Simulation summary

Compound	Space group	System	Functional	Result
Al3BAs3P	Cm, No. 8	-	evGW0@r²SCAN	calculated band gap 1.85 eV
Bi4Si3O12	I-43d, No. 220	vanadium-on-Si substitution, sublattice concentration 1/6	PBEsol+U	total spin magnetic moment of the cell 0.998 μ_B; highest spin moment of any atom 0.970 μ_B
Ni6PdFe2	-	(001)-oriented slab, roughly 7 angstroms thick, using the ordered phase's crystallographic axes, outermost nickel atoms replaced by cobalt	DFT-PBEsol	avg. NN distance r_NN 2.374 angstrom; thickness d from the bottommost to the topmost atom 6.073 angstrom; nearest-neighbour distance from a substitution site to the rest of the slab 2.325 angstrom
In2Si2O7	C2/m, No. 12	Fe-on-Si substitution (FeSi), sublattice concentration 1/8	DD-RSH-CAM	calculated widest DOS gap near the Fermi level E_F 3.395 eV; calculated ε(lowest unoccupied) − ε(highest occupied) 3.395 eV; total spin magnetic moment of the cell 4 μ_B; highest spin moment of any atom 3.807 μ_B